Calculated properties

Co2FeAl [Fm-3m], Sn substituting for Al, 1 in 8; TASK; net spin magnetic moment per cell: 42.11 Bohr magnetons; max. atomic spin moment m_s: 3.100 Bohr magnetons
MnCrF5 [C2/c], Cd substituting for Cr, 25% Cd; r2SCAN+rVV10; net spin magnetic moment per cell: 28 Bohr magnetons; max. atomic spin moment m_s: 4.183 Bohr magnetons
BaTiO3 [P21/m], Sc substituting for Ba, 1 in 6; BEEF-vdW; net spin magnetic moment per cell: 1 Bohr magnetons; max. atomic spin moment m_s: 0.570 Bohr magnetons
BaCu₃O₄ [Cmmm], Ge-for-Cu substitution (site 2 of 2), on 1 of 12 sublattice sites; optPBE-vdW (remark: doubtful: the moment doesn't fit the electron count, so bands are partly filled on this k-mesh); net spin magnetic moment per cell: 2.54 Bohr magnetons; max. atomic spin moment m_s: 0.440 Bohr magnetons
Cd₂HgTe₃ [C2], vanadium-for-Cd substitution, dopant: V, 5.56%; DFT-HSE06; net spin magnetic moment per cell: 3 Bohr magnetons; max. atomic spin moment m_s: 2.617 Bohr magnetons
Na₂Ga₂O₂SSe [Pm], Pb-for-Na substitution (4-fold site), on 1 of 8 sublattice sites; DFT-r2SCAN; net spin magnetic moment per cell: 1 Bohr magnetons
KNaTl₂Br₄ [P2/m], Pb-for-Tl substitution (site 1 of 2), on 1 of 8 sublattice sites; r2SCAN+rVV10; net spin magnetic moment per cell: 1 Bohr magnetons; max. atomic spin moment m_s: 0.437 Bohr magnetons
PbZr₃O₇ [P2₁/m], F-for-O substitution (site 6 of 7), on 1 of 28 sublattice sites; DFT-r2SCAN; net spin magnetic moment per cell: 1 Bohr magnetons; max. atomic spin moment m_s: 0.099 Bohr magnetons
CuInHfSe₄ [Imma], Mn-for-Cu substitution, on 1 of 4 sublattice sites; WC (remark: doubtful: the moment doesn't fit the electron count, so bands are partly filled on this k-mesh); net spin magnetic moment per cell: 5.163 Bohr magnetons; max. atomic spin moment m_s: 4.335 Bohr magnetons
YInGa₄N₆ [Cm], C-for-N substitution (site 3 of 4), dopant: C, 16.7%; DFT-r2SCAN (remark: doubtful); net spin magnetic moment per cell: 0.996 Bohr magnetons; max. atomic spin moment m_s: 0.216 Bohr magnetons
rhombohedral LaGaO3 [R-3c], Er substituting for La, 1 in 6; DFT-PBEsol; net spin magnetic moment per cell: 3 Bohr magnetons; max. atomic spin moment m_s: 2.833 Bohr magnetons
WAl₅ [P6₃22], Fe-for-Al substitution (site 2 of 3), on 1 of 40 sublattice sites; N12 (remark: doubtful); net spin magnetic moment per cell: 2.487 Bohr magnetons
Cd₂Hg₂SeTe₃ [Pm], Mn-for-Cd substitution (next to 1 Se and 3 Te), on 1 of 8 sublattice sites; DFT-PBEsol (remark: doubtful: the moment doesn't fit the electron count, so bands are partly filled on this k-mesh); net spin magnetic moment per cell: 4.889 Bohr magnetons; max. atomic spin moment m_s: 4.133 Bohr magnetons
Sc₃Co₂Pd [P4/mmm], Al-for-Co substitution, on 1 of 8 sublattice sites; r2SCAN+rVV10 (remark: doubtful); net spin magnetic moment per cell: 3.343 Bohr magnetons
CsYCdBr6 [P312], neutral Cs interstitial, 27-atom cell; DFT-PBEsol; net spin magnetic moment per cell: 1 Bohr magnetons; max. atomic spin moment m_s: 0.384 Bohr magnetons
Ru₇Rh₂Pt₅ [P3m1], Fe-for-Rh substitution (next to 3 Pt, 6 Rh and 3 Ru), dopant: Fe, 16.7%; DFT-PBEsol (remark: doubtful); net spin magnetic moment per cell: 2.603 Bohr magnetons